Simulation summary

Crystal	Space group	System	Theory	Remark	Result
hexagonal Zr2Pt2GaAl	P-6m2	+6.75% [1-100]/[0001] shear strain	r²SCAN	-	mean distance to the nearest neighbour 2.683 Å; longest distance from Zr to its first shell of neighbours 3.073 Å
rhombohedral carbonyl sulfide (COS)	R3m	-	DD-r²SCANH	-	calculated smallest direct gap 8.812 eV
monoclinic Ni3Si4	C2/m	ε_biax = +1.2% in the (010) plane	r²SCAN	doubtful: the k-mesh, or the interpolation on it, may be too coarse	density of states within about 0.2 eV of the Fermi level 0.311 states/eV per atom
orthorhombic MgCdGe2O4	Pmm2	-	PBEsol	-	formation energy -1.36 eV/atom
tetragonal Ba2LiAg3Al4	P-4m2	fixed Ba2LiAg3Sn4 cell	PBEsol+D3(BJ)	-	density of states within about 0.2 eV of the Fermi level 0.764 states/eV per atom
trigonal ZrMo3Se6Te2	P3m1	-	HSE06	-	calculated band gap 0.00 eV
CrB	Cmcm	+1.5% shear strain between [001] and [010]	PET-OMAD-S (machine-learned potential)	-	energy relative to the unstrained cell 1.163 meV/atom; shear stress 3.049 GPa
tetragonal Fe5B2Si	I4/mcm	at a pressure of 9 GPa	PBEsol	-	change in volume -3.814 %
orthorhombic TiNb2MoS8	Imm2	-	r²SCAN+D3(BJ)	-	formation energy -1.20 eV/atom
cubic CaZrPb2O6	F-43m	-	HSE06	-	formation energy -2.03 eV/atom
hexagonal TiPdSi	P-62m	-	r²SCAN	-	formation energy -0.84 eV/atom
W6CoPtNi4	Amm2	-	r²SCAN	-	longest distance from Pt to its first shell of neighbours 2.779 Å